First-principles data

crystal	symmetry	theory	result
Ni₂ScSb₂	P4/nmm	r2SCAN	nearest neighbours (Ni–Sb) 2.43 Å; nearest neighbours (Sc–Ni) 2.95 Å
GaTiNi₂	P6₃/mmc	r2SCAN	nearest neighbours (Ni–Ga) 2.39 Å; nearest neighbours (Ni–Ti) 2.56 Å
Mg4Rh3Ag	I4/mmm	r2SCAN	nearest neighbours (Mg–Rh) 2.66 Å; nearest neighbours (Mg–Ag) 2.76 Å
Zr₅Sb	Cmmm	r2SCAN	nearest neighbours (Zr–Sb) 3.08 Å; nearest neighbours (Zr–Zr) 3.08 Å
CuPd₃Ti₂	P4mm	r2SCAN	nearest neighbours (Ti–Pd) 2.61 Å; nearest neighbours (Pd–Cu) 2.62 Å
NbNa₃F₈	C2/c	r2SCAN	nearest neighbours (Nb–F) 1.99 Å; nearest neighbours (Na–F) 2.22 Å
palladium(II) fluoride	P2₁/c	r2SCAN+rVV10	nearest neighbours (Pd–F) 1.98 Å
TlNa₂RbBr₆	R3	r2SCAN+rVV10	nearest neighbours (Tl–Br) 2.78 Å; nearest neighbours (Na–Br) 2.88 Å; nearest neighbours (Rb–Br) 3.28 Å
Y₄SiTe₃	P2/c	r2SCAN+rVV10	nearest neighbours (Y–Si) 2.80 Å; nearest neighbours (Y–Te) 3.03 Å
Ga₃IrCa₂	R3̄m	r2SCAN	nearest neighbours (Ir–Ga) 2.70 Å; nearest neighbours (Ca–Ga) 3.13 Å
RaMn2O3	Immm	r2SCAN+U	nearest neighbours (Mn–O) 2.07 Å; nearest neighbours (Ra–O) 2.87 Å
Pd3AuTe8	C2/m	r2SCAN+rVV10	nearest neighbours (Pd–Te) 2.71 Å; nearest neighbours (Au–Te) 2.78 Å
PtNb₂Ti	P4₂/mmc	r2SCAN	nearest neighbours (Nb–Nb) 2.56 Å; nearest neighbours (Ti–Ti) 2.56 Å; nearest neighbours (Nb–Pt) 2.86 Å
Y4Pd3Al16	P4/mmm	r2SCAN	nearest neighbours (Pd–Al) 2.49 Å; nearest neighbours (Al–Al) 2.63 Å; nearest neighbours (Y–Al) 3.03 Å
Pd₁₂MnY₃	P4/mmm	r2SCAN	nearest neighbours (Mn–Pd) 2.74 Å; nearest neighbours (Pd–Pd) 2.74 Å; nearest neighbours (Y–Pd) 2.88 Å
Ba3Sr5Cu5Co3O24	P1	r2SCAN+U	nearest neighbours (Co–O) 1.80 Å; nearest neighbours (Cu–O) 1.91 Å; nearest neighbours (Sr–O) 2.62 Å; nearest neighbours (Ba–O) 2.71 Å
Ni₅HfSi	P4/mmm	r2SCAN	nearest neighbours (Ni–Si) 2.28 Å; nearest neighbours (Hf–Ni) 2.61 Å
CeCa₂NaO₄	I4/mmm	r2SCAN+U	nearest neighbours (Ce–O) 2.37 Å; nearest neighbours (Ca–O) 2.41 Å; nearest neighbours (Na–O) 2.41 Å
NpFeCdO₆	P4₂nm	r2SCAN+U	nearest neighbours (Np–O) 2.01 Å; nearest neighbours (Fe–O) 2.02 Å; nearest neighbours (Cd–O) 2.21 Å
IrK₆F₁₂	R3̄	r2SCAN	nearest neighbours (Ir–F) 1.89 Å; nearest neighbours (K–F) 2.51 Å
AlZnNi₄Zr₂	P3̄m1	r2SCAN	nearest neighbours (Ni–Al) 2.44 Å; nearest neighbours (Ni–Zn) 2.45 Å; nearest neighbours (Zr–Ni) 2.67 Å
Ir₃MnSr₂Ge₄	P4̄m2	r2SCAN	nearest neighbours (Ir–Ge) 2.49 Å; nearest neighbours (Mn–Ge) 2.55 Å; nearest neighbours (Sr–Ge) 3.28 Å
In₃AuIr₂Y₃	P6̄2m	r2SCAN	nearest neighbours (Au–In) 2.82 Å; nearest neighbours (Ir–In) 2.83 Å; nearest neighbours (Y–Ir) 3.01 Å
arsenic pentafluoride	I4/m	r2SCAN+rVV10	nearest neighbours (As–F) 1.69 Å
Sn₁₃Rh₄U₃	Pm3̄n	r2SCAN	nearest neighbours (Rh–Sn) 2.67 Å; nearest neighbours (Sn–Sn) 2.97 Å; nearest neighbours (U–Sn) 3.39 Å
BiIr₂Mg₈	Cm	r2SCAN	nearest neighbours (Mg–Ir) 2.68 Å; nearest neighbours (Mg–Mg) 2.76 Å; nearest neighbours (Mg–Bi) 2.88 Å
TiU₂S₅	Pnma	r2SCAN	nearest neighbours (Ti–S) 2.42 Å; nearest neighbours (U–S) 2.79 Å
ferric arsenate	P3₁21	r2SCAN+U	nearest neighbours (As–O) 1.68 Å; nearest neighbours (Fe–O) 1.87 Å
NbZrC₂	P4/mmm	r2SCAN	nearest neighbours (Nb–C) 2.29 Å; nearest neighbours (Zr–C) 2.29 Å
Al₅Ga₂Mg₄	P2/m	r2SCAN	nearest neighbours (Ga–Ga) 2.66 Å; nearest neighbours (Ga–Al) 2.71 Å; nearest neighbours (Al–Al) 2.74 Å; nearest neighbours (Mg–Ga) 2.89 Å
VPd3	Pm-3m	r2SCAN	nearest neighbours (V–Pd) 2.74 Å
AlZn₂Au₄Sc	R3̄m	r2SCAN	nearest neighbours (Au–Al) 2.61 Å; nearest neighbours (Au–Zn) 2.65 Å; nearest neighbours (Sc–Au) 2.87 Å